Calculated properties

[LMBJ] BGa2P3 (P3m1): hole mass (harmonic mean over directions) = 0.303 m_e
[DFT (r2SCAN)] As5Au3In2 (R3m), using the In2Au3Sb5 cell parameters: density of states within about 0.2 eV of the Fermi level = 0.665 states/eV per atom
[hybrid DFT (HSE06)] CdMgTe2 (Pmm2): volume = 34.5 Å³/atom
[r2SCAN-L] As2BaFe4P2Sr (Amm2): volume = 18.1 Å³/atom